We ran r²SCAN on HSE06 geometries on the Ge_Si-F_O complex in low quartz (SiO2) (q = 0, S = 1/2, approximately C1 symmetry) and found that its sum of F atomic spin populations is 0.00 electrons, its sum of Ge atomic spin populations is 0.53 electrons, its sum of O atomic spin populations is 0.46 electrons and its sum of Si atomic spin populations is 0.01 electrons.
When the reaction Ru(acac)2(CO)2(g) + 3 N2H4(g) → Ru(s) + 6 HCN(g) + 6 CO(g) + 10 H2(g) (acac: acetylacetonate) is calculated with ωB97M-V with measured sublimation enthalpies (remark: this method missed its lab check), the ΔH(298 K) of reaction is 10.48 eV.
When thermal ALD of Mo on Mo(321) using MoO2Br2 and B2H6 (doses: 10 Pa for 2 s then 100 Pa for 10 s, with 5 s purges) is calculated with a mean-field microkinetic model on rev-vdW-DF2 (worse than guessing on published processes) (remark: this model missed its lab check; every site acts as a step edge in the model; saturation is unsure, as dense layers rebuild the surface; no growth of Mo, with solid B favoured; that may be false, as this functional puts deposition too far uphill), the net Mo loading per cycle at T = 200 °C is 0.00 atoms/nm², the net Mo loading per cycle at T = 300 °C is 0.00 atoms/nm² and the net Mo loading per cycle at T = 400 °C is 0.00 atoms/nm².
When a 52.2°-misoriented bicrystal of CsCl-type NiAl with Ni replaced by Al at the asymmetric Σ75 (3 -4 0)/(2 -11 10) interface (1.63 antisites per square nanometer, most stable of the structures examined) is calculated with LAK + Landauer transport (remark: the same calculation in r2SCAN missed its lab check on pure metals' clean boundaries; includes any change in the boundary's own structure; a lower structure may exist; may not be converged), the solute-induced increase in specific grain boundary resistance is -0.010 fΩ m².
We ran ωB97M-V//ωB97X-D3(BJ) on the gas-phase dissociation HfF(NMe2)2⁺ → Hf(NMe2)2⁺ + F (remark: not checked against measurements) and found that its energy change on dissociation at 0 K is 6.57 eV.
We ran r²SCAN+rVV10 on an antipolar o-HfO2 (100) film (Pbca, freestanding, 6 cation layers thick) (hkl in the 10.0 × 5.2 × 5.0 Å cell setting, 2 H2O/26 Å² adsorbed on each face) (remark: this method missed its lab check) and found that its specific surface energy (mean of both faces, relative to the crystal and free H2O at 0 K) is -0.09 J/m^2 and its average adsorption energy E_ads per H2O molecule, referenced to the clean slab (negative if favourable) is -2.016 eV.
When Ca_Ga in ZnInGaO4 [R3m] (modeled as ordered, net charge -1 per defect, ignoring phonon scattering by free carriers, mean over all directions) is calculated with PBEsol (partly with r²SCAN force constants) + T-matrix and Boltzmann transport (remark: the same calculation in r2SCAN missed its lab check on dopants that give free carriers; the defect's scattering is probably a little low; the real, disordered material conducts heat much less well), the defect density required to reduce the lattice thermal conductivity by 10% at 300 K is 9.6e+19 per cm³.
When interstitial Pt in 4H-SiC [P63mc] (in the lowest form on its migration path) is calculated with HSE06 hybrid DFT (remark: not checked against measurements), the relaxation volume of the defect with charge 0 is 21.6 Å^3.
We ran rev-vdW-DF2 on CCHCHCHC adsorbed on Al/Rh-terminated RhAl(110) and found that its net Bader charge of the adsorbate is -1.20 e, its ΔΦ upon adsorption (1 adsorbate per 1.01 nm²) is -0.62 eV and its highest harmonic vibrational frequency of the adsorbate is 3071 cm⁻¹.
When an adsorbate layer of CH3C on NiSi2(111) with Si termination (in-plane cell area 1.15 nm²) is calculated with optB88-vdW//rev-vdW-DF2 (remark: not checked against measurements; the surface itself rearranges), the mean energy of formation per adsorbate from CH4(g) and H2(g) at 4.3 per nm² is 2.29 eV, the mean energy of formation per adsorbate from CH4(g) and H2(g) at 5.2 per nm² is 2.25 eV, the mean energy of formation per adsorbate from CH4(g) and H2(g) at 6.1 per nm² is 2.23 eV, the mean energy of formation per adsorbate from CH4(g) and H2(g) at 6.9 per nm² is 2.28 eV, the mean energy of formation per adsorbate from CH4(g) and H2(g) at 7.8 per nm² is 2.35 eV and the mean energy of formation per adsorbate from CH4(g) and H2(g) at 8.7 per nm² is 2.49 eV.
We ran HSE06 hybrid DFT on interstitial H in amorphous In-Zn oxide (In:Zn = 1:2) (156-atom sample no. 1, Fermi level at the conduction band minimum, against ½H2) (remark: a learned potential made the glass; the activation energy is too high, to judge by measurements) and found that its E_form,min + E_mig (long-range), charge +1 is 0.10 eV.
We ran LAK on r²SCAN geometries on an O atom (bonded to 3 In and 1 Ga at 2.02 to 2.20 Å) in amorphous In-Ga-Zn-O (In:Ga:Zn = 2:2:1) (non-defective cell, melt-quench realization 5) (remark: such values missed their lab check; a learned potential made the glass) and found that its ¹⁷O QCC (C_Q) is -2.30 MHz.
When the reaction IrCl2* + H* → IrCl* + HCl* on Ir(111) is calculated with optB88-vdW//rev-vdW-DF2 (remark: this method puts whole depositions too far uphill; a bond is so stretched that an adsorbate may be little more than its pieces), the reaction energy E_rxn, non-interacting separate adsorbates is 0.95 eV.
We ran r2SCAN meta-GGA on P42/nmc-phase Hf0.5Zr0.5O2 whose cation sites are 6.25% Al and whose O sites are 1.56% vacant, the vacancies compensating the dopant (Hf15Zr15Al2O63 SQS supercell, one configuration, matched to the polar phase's (001) plane at -2% biaxial strain, own lowest-energy orientation) (remark: the same calculation in r2SCAN+rVV10 missed its lab check; functionals disagree widely) and found that its average clamped static dielectric constant is 61.5, its clamped out-of-plane static dielectric constant with the c axis lying in the film plane is 101.6, its smallest principal static relative permittivity, strain-clamped is 18.4, its ε_2^S (static, ε_1^S ≤ ε_2^S ≤ ε_3^S, principal values) is 51.5 and its ε_max^S (static, largest principal value) is 114.5.
When H_i in a-In-Ga-O (In:Ga = 3:1) (180-atom model no. 4) is calculated with HSE06 (relaxed in HSE06) (remark: a learned potential made the glass; the activation energy is too high, to judge by measurements), the long-range migration barrier from the lowest-energy site, charge state +1 is 1.18 eV.
We ran HSE06-D3(BJ)//r²SCAN+rVV10 on the etch step COF2(g) → COF (on 2 Si) + F (on 1 Si) (COF2 breaking its C-F bond) on bare Si(100), with buckled dimers (p(2×2)) (1.18 nm² cell) (remark: not checked against measurements) and found that its energy of adsorption before the reaction step (negative if bound) is -1.38 eV and its reaction energy from the separated reactants to the product is -2.85 eV.
We ran LC-ωPBE-D3(BJ)/SMD//B3LYP-D4 on the aqueous reaction Si(NH2)2F-NHSiH3 + HF2⁻ (Si–N scission, SiN_x cluster model) (1 further explicit water, etchant at 1 mol/L, associative path) (remark: this method missed its lab check; in ωB97M-V/SMD it lies below a neighboring minimum, so is no barrier from that side; with so few waters the separated reactants lie too high, so the etchant seems too reactive) and found that its TS2 free energy vs. free reactants (2 H transfers, 25 °C) is 17.6 kJ mol⁻¹, its ΔG_TS4 relative to the sum of the isolated reactants (H transfer, T = 25 °C) is 26.6 kJ mol⁻¹ and its Gibbs free energy of TS6 (Si-N bond cleavage) relative to the separated reactants at 25 °C is 40.2 kJ mol⁻¹.
When the aqueous cleavage of the Si-O bond of Si(OH)3-OH by HF2⁻ (3 further explicit waters, etchant at 1 mol/L, associative path) is calculated with PBE0-D3(BJ)/SMD//B3LYP-D4 (remark: this method missed its lab check), the G(product complex) − G(separated reactants) at 25 °C is -4.8 kJ mol⁻¹.
We ran HSE06 (partly with r²SCAN force constants) + T-matrix and Boltzmann transport on S on P's site in zinc-blende BP [F-43m] (charge +1, no free-carrier scattering, 1e20 defects/cm³) (remark: the same calculation in r2SCAN missed its lab check on dopants that give free carriers) and found that its phonon thermal conductivity degradation (T = 300 K) is 4.6 % and its extra thermal resistivity at T = 300 K is 0.091 m K/kW.
When gaseous CH2OMe (name: methoxymethyl radical) is calculated with CCSD(T)//ωB97X-D3(BJ), the adiabatic ionization energy is 6.94 eV.
When interstitial H near the interface of amorphous HfO2 on amorphous InGaZn4O7 (1.1 Å into the amorphous HfO2 from interface 1, bonded to 1 O at charge +1, bonded to 1 Hf + 1 Zn at charge -1, Fermi level at the VBM of amorphous InGaZn4O7, against H2 molecules) is calculated with r2SCAN meta-GGA (remark: one site in one model; not checked against measurements), the ΔH_f (q = +1) is -1.98 eV.
When gaseous BH2(OiPr) (name: isopropoxyborane) is calculated with binary-encounter-Bethe (BEB) theory on Hartree-Fock orbitals with an ωB97M-V threshold (remark: not checked against measurements), the ⟨σ_ion v⟩ for Maxwellian electrons at kT_e = 2 eV is 1.2e-16 m³/s, the ⟨σ_ion v⟩ for Maxwellian electrons at kT_e = 3 eV is 1.3e-15 m³/s, the ⟨σ_ion v⟩ for Maxwellian electrons at kT_e = 5 eV is 1.1e-14 m³/s and the ⟨σ_ion v⟩ for Maxwellian electrons at kT_e = 10 eV is 6.8e-14 m³/s.
When the bcc Mo(110) / 7 atomic planes of N-terminated WC-type TaN(0001) / bcc Mo(110) junction (listed bottom to top, 15:14:15 surface-cell match, strain ≤ 0.9%, close-packed rows parallel) is calculated with LAK + Landauer transport (remark: the same calculation in r2SCAN missed its lab check on sharp joins of pure metals; an idealized interface), the specific resistance is 30.2 fΩ m², the mean electron reflection probability is 97.1 % and the Landauer conductance per unit cross-sectional area is 0.03216 ×10¹⁵ S/m².
When CHNH* → HCN* + H* on the Si-terminated tetragonal WSi2(112) surface is calculated with harmonic transition-state theory on RPBE//rev-vdW-DF2 (remark: the surface itself rearranges), the log10 of the site-normalized backward rate constant in s⁻¹ at unit coverages, 300 °C is 3.5.
We ran rev-vdW-DF2 on r²SCAN+rVV10 geometries on Rh/h-BN free-standing monolayer with a pentagon-heptagon grain boundary, tilt angle 21.8°, homoelemental N-N bonds (one Rh atom) (remark: the same calculation in r2SCAN+rVV10 missed its lab check) and found that its E_bind at the most favourable binding site, free-atom reference, positive when bound is 2.07 eV and its ΔE at the most stable site, relative to an adatom on the defect-free sheet is -0.74 eV.
When [Cr(C3H4N2)(H2O)5]3+ = [Cr(C3H4N2)(OH)(H2O)4]2+ + H+ (aqueous) (ligand, in any protonation state: imidazole) is calculated with PBE0-D3(BJ)/SMD//B3LYP-D4 with no outer waters and a literature proton hydration energy (remark: the same calculation in ωB97M-V/SMD missed its lab check; the method's mean absolute error on like measurements is 4.1 log units), the pKa (25 °C) is -1.8.
We ran r²SCAN+rVV10 with HSE06 band edges on Cr_Hf in 1T-HfS2 (remark: a further charge may be stable; this method missed its lab check) and found that its q_max (stable charge states) is 0.00 e and its lowest thermodynamically stable charge state is -1 e.
We ran r²SCAN+rVV10 on Ca in place of Ga at the 180° domain wall on (21-30) in wurtzite GaN (an IDB* with a kink every 2½ cells, whose step moves those kinks, charge -1, one defect per 87 Å² of wall) (remark: not checked against measurements; uncorrected for its images' field, which can attract the wall) and found that its defect-to-DW binding energy (positive means attraction) is 0.205 eV and its magnitude of the defect energy difference between the two domains is 0.000 eV.
We ran ωB97M-V//ωB97X-D3(BJ) on the gas-phase ligand exchange Ir(CH2CHCH2)(CO)3 + AlH3 → IrH(CO)3 + AlH2(CH2CHCH2) (remark: not checked against measurements) and found that its 298 K activation enthalpy for the singlet channel measured from the separated-reactant asymptote is 7.5 kJ mol⁻¹.
When O_i in an Mo(110)/a-Al2O3/Mo(110) stack (2.1 Å from the outermost atomic plane of the electrode at interface 1, 8.9×10¹³ cm⁻²) is calculated with GGA-PBEsol (remark: one site in one model), the Bader electron transfer from the defect to the electrode is -0.54 and the atoms-in-molecules (AIM) net charge on the oxygen atom is -1.60 e.
When gaseous RuOF3 (name: trifluorooxoruthenium) is calculated with CCSD(T)//ωB97X-D3(BJ) (remark: not checked against measurements), the adiabatic ionization energy is 10.94 eV and the E(neutral) − E(anion) with both at the neutral equilibrium geometry is 2.93 eV.
We ran scalar-relativistic ωB97M-V on the isolated neutral Cr–Se diatomic system (vs. E_cm, classical scattering on the repulsive part of V(r), lowest state found) (remark: not checked against measurements) and found that its σ_m at 100 eV is 3.83 Å², its σ_m at 300 eV is 2.36 Å², its σ_m at 1000 eV is 1.21 Å² and its σ_m at 3000 eV is 0.601 Å².